compound; system; functional; remark; EB(Ga 2p3/2) (adsorbate-free surface E_vac = 0, calibrated to one experimental line) [eV]
bare GaN(10-10); "surface Ga atom (bonded to 3 N, and to N of the adsorbate; level with the adsorbate-free surface's top heavy atom; Ga-N 1.86 to 1.96 Å, Ga-adsorbate N 2.01 Å) beside intact adsorbed Sn(NMe2)4, coverage 1.01 per nm²"; PBEsol ΔSCF on r²SCAN+rVV10 geometries; "its lab check passed, but had no case like this; its calibration, in a metal, may not carry over"; 1121.45
bare (110) face of GaAs; "surface Ga atom (bonded to 3 As, and to N of the adsorbate; 0.2 Å below the adsorbate-free surface's top heavy atom; one of 2 alike) beside intact adsorbed Sn(NMe2)4, adsorbate coverage of 0.74 per nm²"; HSE06 ΔSCF on r²SCAN+rVV10 geometries; "its lab check passed, but had no case like this; partly dissociated, with a bond stretched by over 18%; its calibration, in a metal, may not carry over"; 1121.78
β-Ga2O3 (010) surface without adsorbates; "surface Ga atom (bonded to 5 O; 1.6 Å below the adsorbate-free surface's top heavy atom) beside reacted SiH(NMe2)3 (split into C4H12N2Si (on Ga and O), H (on Ga) and C2H6N (on Ga)), adsorbate coverage of 0.73 per nm²"; r²SCAN ΔSCF on r²SCAN+rVV10 geometries; "its lab check passed, but had no case like this; the surface is metastable, as it has a lower form; its calibration, in a metal, may not carry over; other products may be lower"; 1123.09
amorphous InGaZnO4 with 6.9 OH per nm²; "surface Ga atom (bonded to 3 O, and to N of the adsorbate; 1.3 Å below the adsorbate-free surface's top heavy atom) beside the adsorbed product of the step O-Sn(iPr)(NMe2)2* + H2O → O-Sn(iPr)(NMe2)(OH)* + HNMe2 (earlier: Sn(iPr)(NMe2)3 binds at O-H and loses NMe2 as HNMe2), coverage 0.86 per nm²"; r²SCAN ΔSCF on r²SCAN+rVV10 geometries; "its lab check passed, but had no case like this; one small patch, and a learned potential made the glass; the surface is metastable, as it has a lower form; its calibration, in a metal, may not carry over; the product may have lower forms"; 1122.15